DFT results

| Compound | System | Theory | Remark | Shortest Pd–S bond length, q = -3 [Å] | Pd dopant offset from the lattice site at q = -3 [Å] |
|---|---|---|---|---|---|
| 2H-molybdenum disulfide | substitutional palladium on the molybdenum site | DD-RSH-CAM | this charge state isn't settled | 2.30 | 0.58 |